Calculated properties

a tetragonal intermetallic Ag4Sn(101) slab (I4/m, #87) (7.1 Å thick layer) was studied in HSE06 (remark: doubtful: it includes the strain energy of another functional's geometry), where its surface energy equals 0.79 J/m².

Within mBEEF, a tetragonal intermetallic MoIr2Co(100) slab (I4/mmm, #139) (7.6 Å thick layer) (remark: doubtful: it includes the strain energy of another functional's geometry) is found to have a surface energy of 3.11 J/m².

The (11-20) surface of RbAu3Si (R3m) (17.0 Å film) was studied in SevenNet-0 (machine-learned potential), where its surface energy equals 0.38 J/m².

Within PBEsol, the (10-10) facet of rhombohedral Ag3AuSe2 (silver gold selenide) (R32, #155) (6.3 Å thick layer) is found to have a surface energy of 0.25 J/m².

The (110) facet of monoclinic Mg3Pb4Se7 (magnesium lead selenide) (C2/m, #12) (8.0 Å thick layer) was studied in r2SCAN, where its surface energy equals 0.32 J/m².

Within HSE06, the (100) facet of orthorhombic Hf2AlSi2 (hafnium aluminum silicide) (Immm, #71) (7.7 Å thick layer) (remark: doubtful: it includes the strain energy of another functional's geometry) is found to have a surface energy of 1.86 J/m².

Within HSE06, the (010) facet of triclinic CsInBr3 (cesium indium bromide) (P-1, #2) (15.0 Å thick layer) is found to have a surface energy of 0.09 J/m².

a tetragonal intermetallic Mn3Ni(100) slab (I4/mmm, #139) (5.2 Å thick layer) was studied in MEAM (force field), where its surface energy equals 1.73 J/m².

Within WC, the (001) facet of tetragonal CdAs2 (cadmium diarsenide) (P41212, #92) (15.4 Å thick layer) (remark: doubtful: it includes the strain energy of another functional's geometry) is found to have a surface energy of 0.32 J/m².

an orthorhombic HgZn4S4Se(100) slab (Imm2, #44) (7.8 Å thick layer) was studied in PET-OMat-S (machine-learned potential), where its surface energy equals 0.31 J/m².

Within PET-OMAD-S (machine-learned potential), the (010) facet of orthorhombic Ti5Ge (titanium germanide) (Cmmm, #65) (19.1 Å thick layer) is found to have a surface energy of 1.95 J/m².

The (110) surface of Y3Cu (P4/mmm) (9.8 Å film) was studied in MACE-MPA-0 (machine-learned potential), where its surface energy equals 0.81 J/m².

Within HSE06, the (001) surface of ZrPtSi2 (Cmcm) (5.9 Å film) (remark: doubtful: it includes the strain energy of another functional's geometry) is found to have a surface energy of 1.71 J/m².

The (10-10) facet of trigonal Mn2AlO6 (manganese aluminum oxide) (P-31m, #162) (16.3 Å thick layer) was studied in HSE06 (remark: doubtful: it includes the strain energy of another functional's geometry), where its surface energy equals 1.65 J/m².

The (10-10) surface of V2ZnN (P63/mmc) (5.0 Å film) was studied in PBEsol, where its surface energy equals 2.52 J/m².

Within PBEsol, the (110) surface of Ta4GaB (P4/mcc) (8.5 Å film) is found to have a surface energy of 3.00 J/m².

Within r2SCAN, a tetragonal intermetallic ZrRhPdAl(100) slab (I-4m2, #119) (4.1 Å thick layer) is found to have a surface energy of 1.67 J/m².

a tetragonal intermetallic Ir2ZnGa(110) slab (P4/mmm, #123) (6.4 Å thick layer) was studied in HSE06 (remark: doubtful: it includes the strain energy of another functional's geometry), where its surface energy equals 2.07 J/m².

Within r2SCAN, a tetragonal intermetallic La2PdGa(110) slab (P4/mmm, #123) (7.7 Å thick layer) is found to have a surface energy of 0.89 J/m².

Within PET-OMat-S (machine-learned potential), the (110) surface of Nb3Ir4Zn (P4/mmm) (8.1 Å film) is found to have a surface energy of 2.37 J/m².

The (100) surface of AgCuS (Pnma) (11.9 Å film) was studied in BLYP+D3 (remark: doubtful: it includes the strain energy of another functional's geometry), where its surface energy equals 1.53 J/m².

Within HSE06, a fergusonite cerium orthoniobate(010) slab (5.6 Å thick layer) (remark: doubtful: it includes the strain energy of another functional's geometry) is found to have a surface energy of 0.97 J/m².

The (10-11) facet of rhombohedral Zr5C4 (zirconium carbide) (R-3m, #166) (8.6 Å thick layer) was studied in PET-OMAD-S (machine-learned potential), where its surface energy equals 3.03 J/m².

Within PBEsol, a trigonal ordered Rb0.5K2.5P(11-20) slab (P3m1, #156) (14.1 Å thick layer) is found to have a surface energy of 0.25 J/m².

The (101) surface of Ta4NiP (P4/mcc) (7.6 Å film) was studied in HSE06 (remark: doubtful: it includes the strain energy of another functional's geometry), where its surface energy equals 2.71 J/m².

The (11-20) facet of rhombohedral Hf2ZnN (hafnium zinc nitride) (R-3m, #166) (9.6 Å thick layer) was studied in r2SCAN+SOC (remark: doubtful: it includes the strain energy of another functional's geometry), where its surface energy equals 2.12 J/m².

Within HSE06, the (010) surface of TaW4Mo (P21/m) (8.9 Å film) (remark: doubtful: it includes the strain energy of another functional's geometry) is found to have a surface energy of 3.57 J/m².

The (100) surface of MoAl4 (I4/m) (9.8 Å film) was studied in HSE06 (remark: doubtful: it includes the strain energy of another functional's geometry), where its surface energy equals 1.90 J/m².

Within SG4, the (101) surface of ScMo2Al4 (I4/mmm) (16.5 Å film) (remark: doubtful: it includes the strain energy of another functional's geometry) is found to have a surface energy of 2.05 J/m².

The (110) surface of TiVO4 (C2221) (4.6 Å film) was studied in r2SCAN+D3(BJ) (remark: doubtful: it includes the strain energy of another functional's geometry), where its surface energy equals 0.81 J/m².

Within PBEsol, the (100) facet of orthorhombic CaMgSb2 (calcium magnesium antimonide) (Pmmn, #59) (10.9 Å thick layer) is found to have a surface energy of 0.83 J/m².

a tetragonal ordered Ta1.5Nb0.5Mo(110) slab (P4/mmm, #123) (4.5 Å thick layer) was studied in PET-OMat-S (machine-learned potential), where its surface energy equals 2.38 J/m².